monoclinic C5H8N4O4 in #9 by r2SCAN+rVV10 -> energy separation ΔE to the next valence band 0.03 eV